Calculated properties

Sc3Ir2CoSn3 in P-62m, hexagonal, Zr incorporated on the Sc sublattice, site fraction 1/9
functional: PBEsol
substitution energy E_sub: 0.0 eV

Ga3Al5P8 in Amm2, Zn substituting for Ga (site 2 of 2), 1 in 6
functional: LDA
remark: doubtful: it includes the strain energy of another functional's geometry
substitution energy E_sub: 1.1 eV

InCu3Ga4O8 in Pmm2, orthorhombic, Si incorporated on the Ga sublattice (site 1 of 2), site fraction 1/8
functional: vdW-DF2
substitution energy E_sub: -1.0 eV

β-SeO2 in Pmc2_1, orthorhombic, Ir incorporated on the Se sublattice (site 2 of 2), site fraction 1/8
functional: r²SCAN+rVV10
remark: doubtful
substitution energy E_sub: 2.5 eV

Sr2PdZn5 in P2_1/m, monoclinic, Ga incorporated on the Zn sublattice (3-fold site), site fraction 1/20
functional: MACE-MPA-0 (machine-learned potential)
substitution energy E_sub: -0.3 eV

K2ScTlI6 in R3, rhombohedral, Br incorporated on the I sublattice (site 2 of 2), site fraction 1/24
functional: r2SCAN
substitution energy E_sub: -0.6 eV

TiPt4S3Se7 in P3m1, trigonal, I incorporated on the S sublattice (site 1 of 3), site fraction 1/9
functional: r²SCAN+D3(BJ)
substitution energy E_sub: 0.9 eV

Heusler Co2MnGa in Fm-3m, Pt substituting for Co, 1 in 16
functional: PBEsol
substitution energy E_sub: -0.3 eV

PtCu3 in Pm-3m, cubic, Be incorporated on the Pt sublattice, site fraction 1/8
functional: MACE-MPA-0 (machine-learned potential)
substitution energy E_sub: 0.8 eV

Nb3Ga2C in P4_132, cubic, vanadium incorporated on the Nb sublattice, site fraction 1/12
functional: r2SCAN
substitution energy E_sub: 0.3 eV

RbCuO2 in C2/c, Cs substituting for Rb, 1 in 8
functional: LDA
remark: doubtful: it includes the strain energy of another functional's geometry
substitution energy E_sub: 0.0 eV

Y4AlS3 in Cmmm, P substituting for S (site 2 of 2), 1 in 12
functional: LDA
remark: doubtful: it includes the strain energy of another functional's geometry
substitution energy E_sub: 1.1 eV

Ta2NiAl3 in R-3m, In substituting for Al, 1 in 12
functional: HSE06
substitution energy E_sub: 1.6 eV

cubic ZnS, Pb incorporated on the Zn sublattice, site fraction 1/16
functional: r²SCAN+rVV10
substitution energy E_sub: 2.1 eV

Ti8Al3 in C2/m, monoclinic, In incorporated on the Al sublattice (next to 12 Ti), site fraction 1/9
functional: r2SCAN
substitution energy E_sub: 0.3 eV

BeHgZn2Te4 in I-4, tetragonal, Ga incorporated on the Zn sublattice (site 2 of 2), site fraction 1/10
functional: PBEsol
substitution energy E_sub: 1.0 eV

MnGaGe in P4/nmm, tetragonal, Sb incorporated on the Ge sublattice, site fraction 1/8
functional: BEEF-vdW
remark: doubtful: it includes the strain energy of another functional's geometry
substitution energy E_sub: 0.6 eV

AgCu3Al6 in P3m1, Pd substituting for Cu (site 1 of 3), 1 in 12
functional: HSE06
remark: doubtful
substitution energy E_sub: -2.2 eV

TiSiC2 in P6_3mc, hexagonal, Ga incorporated on the Si sublattice, site fraction 1/8
functional: optB88-vdW
remark: doubtful: it includes the strain energy of another functional's geometry
substitution energy E_sub: 2.1 eV

Rb2LiInF6 in Fm-3m, Tl substituting for Rb, 1 in 8
functional: r2SCAN
substitution energy E_sub: 2.3 eV

BaBi2O6 in Fddd, Mo substituting for Bi, 1 in 8
functional: PBEsol
substitution energy E_sub: -4.4 eV

Pt4Ni2GeSi2 in Pm, In substituting for Si (site 2 of 2), 1 in 8
functional: PBEsol
substitution energy E_sub: 2.0 eV

BiSb2GaSe6, Zn incorporated on the Ga sublattice in a sheet, site fraction 1/4
functional: r2SCAN
remark: doubtful: it includes the strain energy of another functional's geometry
substitution energy E_sub: 0.2 eV

BaSr3Sb2O in I4mm, tetragonal, N incorporated on the O sublattice, site fraction 1/5
functional: PBEsol
substitution energy E_sub: 4.7 eV